At the DFT-r2SCAN level, BaHfWO6 (space group #2) shows a mass per unit volume of 6.88 g/cm³, a formation energy with respect to competing phases of 54 meV per atom and an energy of cohesion of 6.84 eV per atom.